DFT results

V_O near the interface of SiO₂ on Si₀.₅Ge₀.₅(001), Si₀.₅Ge₀.₅ lattice-matched in plane to Si, site in the amorphous SiO₂ film, 2.1 Å off interface 2, CN = 2 (Si); HSE06 (remark: one site in one model; shallow levels aren't counted); stable charge across the gap of Si0.5Ge0.5 0.00 e